Calculated properties

- rhombohedral NaYAsBr (No. 160), -2% (0001) biaxial strain: GW (G0W0 from PBEsol) calculated band gap 2.66 eV
- Ca3In2As4 (Pnnm): SevenNet-0 (machine-learned potential) formation energy -0.85 eV per atom